Calculated properties

Compound, System, Theory, Remark, Lower limit of log_10[R_uptake(Ru(0001))/R_uptake(SiOCH)] at 150 °C, Upper end of the range of log10(rate on Ru(0001) / rate on SiOCH) for uptake at 150 °C
"bare Ru(0001) versus methylated amorphous SiO2 (a model of SiOCH), with 2.8 Si-CH3 and 1.4 OH per nm²", "initial uptake of bis(ethylcyclopentadienyl)ruthenium after the inhibitor acetylacetone (enol) (100 Pa; a layer with a one-molecule gap in each cell wherever it stays), precursor at 10 Pa", transition-state theory on optB88-vdW//r²SCAN+rVV10 (no better than guessing on published processes), "r2SCAN+rVV10 missed its lab check on sticking probabilities; first steps on ideal surfaces, not a film's selectivity; one patch of a glass that a learned potential made; the limits are for a further step that takes 1 s or no time; the slab may have a lower form; this approach missed its lab check on selectivity; uptake on Ru(0001) may be too high; uptake on SiOCH may be too high", 14.3, 18.0